DFT results

According to r²SCAN, Ti₂VPd₁₂ (No. 87) has a net magnetic moment of 0.19 μB per atom.